Ca2ScSbO6 (space group P2_1/c), vacancy on the antimony sublattice (V(Sb)), at the defect's most favorable μ limit / r²SCAN with HSE06 band edges (remark: further charges may be stable) / defect formation energy ΔH_D,q (q = +3, E_F = E_V): 2.29 eV / defect formation energy ΔH_D,q (q = +2, E_F = E_V): 4.30 eV / defect formation energy ΔH_D,q (q = +1, E_F = E_V): 6.31 eV / defect formation energy ΔH_D,q (q = 0, E_F = E_V): 8.23 eV / defect formation energy ΔH_D,q (q = -1, E_F = E_V): 9.92 eV / defect formation energy ΔH_D,q (q = -2, E_F = E_V): 12.52 eV
wurtzite aluminium nitride (space group P6_3mc), germanium-vacancy pair (Ge(Al)–V(Al)) / DFT (r2SCAN) (remark: v_Al can rearrange into a lower defect) / pairing energy (positive means attraction) for (Ge(Al)–V(Al))^{••} formed from Ge(Al)^{•} + V(Al)^{•}: -0.48 eV / pairing energy (positive means attraction) for (Ge(Al)–V(Al))^{•} formed from Ge(Al)^{•} + V(Al)^{×}: 0.19 eV / pairing energy (positive means attraction) for (Ge(Al)–V(Al))^{×} formed from Ge(Al)^{•} + V(Al)′: 0.87 eV / pairing energy (positive means attraction) for (Ge(Al)–V(Al))′ formed from Ge(Al)^{•} + V(Al)′′: 1.30 eV / pairing energy (positive means attraction) for (Ge(Al)–V(Al))′′ formed from Ge(Al)^{•} + V(Al)′′′: 1.73 eV
cooperite (platinous sulfide), (100) surface, a half-occupied layer of PtS2 termination above Pt / DFT (r2SCAN) / change in distance of the outermost Pt atoms from the slab midplane on relaxation: -0.29 Å / change in distance of the outermost S atoms from the slab midplane on relaxation: -0.13 Å
hexagonal Pd2Ge (space group P-62m), (0001) surface, ending in Pd3Ge2 over Pd3Ge and, on the other side, ending in Pd3Ge over Pd3Ge2 / DFT (r2SCAN) / mean specific surface energy: 1.40 J/m^2 / mean tensile surface stress averaged over in-plane directions: 0.6 N/m
Zr5Ga3 (space group P6_3/mcm), (10-11) surface, Ga termination above Zr and, on the other side, 2 Zr termination above Ga / DFT (r2SCAN) / mean specific surface energy: 1.88 J/m^2 / mean tensile surface stress averaged over in-plane directions: 1.2 N/m
BaMn2Bi2 (space group I4/mmm), (103) surface, ending in Mn over Bi, from the bulk band edges / hybrid DFT (HSE06) / ionization potential: 3.9 eV
BaCu2GeS4 (space group P3_121), (10-10) surface, S termination above Ge, from the bulk band edges / hybrid DFT (HSE06) / EA: 3.0 eV
EuCo2As2 (space group I4/mmm), (001) surface, a half-occupied layer of Eu termination above As / DFT (r2SCAN) / magnetization integrated within the sphere around each topmost Eu atom: 6.85 μ_B / magnetization integrated within the sphere around each topmost Co atom: 0.92 μ_B